Simulation summary

Q: What does HSE06-D3(BJ)//r2SCAN+rVV10 give for the etch step (*O)SiF3 + Cl(g) → *O• + SiClF3(g) (Cl• breaking the last Si-O back bond, from the Si side; once the site has reacted with 2 HF) on non-crystalline SiO₂ with 4.1 F atoms per square nanometre (Si site, starting bonds (Å): F 1.56, F 1.57, F 1.57, O 1.60, cell 1.45 nm²) (remark: this method missed its lab check on barriers; one patch of a glass that a learned potential made; one site of one small amorphous model; semilocal DFT tends to lower or remove radicals' barriers; the surface is metastable, as it has a lower form; without the halogen atom's spin-orbit coupling)?
A: The transition-state energy (relative to the separated reactants) is 1.35 eV.